Computed values

| formula | space group | case | functional | result |
|---|---|---|---|---|
| RhGdSr3O6 | R-3c, No. 167 | at 300 K | r²SCAN | a-axis lattice thermal conductivity 4.0 W/(m·K); κ_lat (b axis) 4.0 W/(m·K); lattice thermal conductivity along [001] 6.9 W/(m·K) |
| NaSmGeO4 | Pnma | at 600 K | r²SCAN | a-axis lattice thermal conductivity 1.7 W/(m·K); κ_lat (b axis) 2.3 W/(m·K); lattice thermal conductivity along [001] 1.8 W/(m·K) |
| Be4CdTe5 | I-4m2, No. 119 | at 600 K | r2SCAN+rVV10 | lattice thermal conductivity 4.9 W/(m·K); κ_lat without phonon-isotope scattering 5.1 W/(m·K); lattice thermal conductivity at a crystallite size of 100 nm 3.4 W/(m·K); phonon thermal diffusivity 3.0 mm²/s; heat capacity at constant volume (Cv) 1.62 MJ/(m³ K); heat-capacity-weighted anharmonic phonon linewidth as a percentage of frequency 1.7 |
| pseudo-hollandite Cr5RbSe8 | - | at 600 K | r²SCAN | lattice thermal conductivity 1.2 W/(m·K); κ_lat without phonon-isotope scattering 1.2 W/(m·K); lattice thermal conductivity at a crystallite size of 100 nm 1.1 W/(m·K); phonon thermal diffusivity 0.67 mm²/s; heat capacity at constant volume (Cv) 1.85 MJ/(m³ K); heat-capacity-weighted anharmonic phonon linewidth as a percentage of frequency 4.2 |
| CaMg2SbAs | P3m1 | at 600 K | r2SCAN+rVV10 | lattice thermal conductivity 2.2 W/(m·K); κ_lat without phonon-isotope scattering 2.2 W/(m·K); lattice thermal conductivity at a crystallite size of 100 nm 1.7 W/(m·K); phonon thermal diffusivity 1.4 mm²/s; heat capacity at constant volume (Cv) 1.59 MJ/(m³ K); heat-capacity-weighted anharmonic phonon linewidth as a percentage of frequency 3.1 |
| WScO4 | Cmmm, No. 65 | at 600 K | r2SCAN+U | a-axis lattice thermal conductivity 7.5 W/(m·K); κ_lat (b axis) 6.4 W/(m·K); lattice thermal conductivity along [001] 14 W/(m·K) |
| α-zirconium oxide phosphate | C2/m, No. 12 | at 600 K | r²SCAN | a-axis lattice thermal conductivity 2.2 W/(m·K); κ_lat (b axis) 3.4 W/(m·K); lattice thermal conductivity along [001] 1.6 W/(m·K) |
| Ga2Mg2Se4S | P-3m1, No. 164 | at 300 K | r2SCAN+rVV10 | a-axis lattice thermal conductivity 6.4 W/(m·K); κ_lat (b axis) 6.4 W/(m·K); lattice thermal conductivity along [001] 1.0 W/(m·K) |